PbBrCl3 [#11]
functional: DD-RSH-CAM with spin-orbit coupling
theoretical band gap Eg: 3.84 eV

Ni3B [Pnma]
functional: r²SCAN
ρ_calc: 8.48 g/cm^3
energy above the lowest-energy combination of other phases: -13 meV per atom
cohesive energy: 5.28 eV per atom
DOS(EF): 0.65 per eV per atom
experiment: density = 8.17 g/cm³ (298 K)

lutetium copper sulfide (LuCuS2) [#14]
functional: r²SCAN
ε_elec from r2SCAN: 8.58

thallium barium sulfide (TlBa4S5) [#87]
functional: r²SCAN
ρ_calc: 4.76 g/cm^3
energy above the lowest-energy combination of other phases: 71 meV per atom
cohesive energy: 4.45 eV per atom
DOS(EF): 0.40 per eV per atom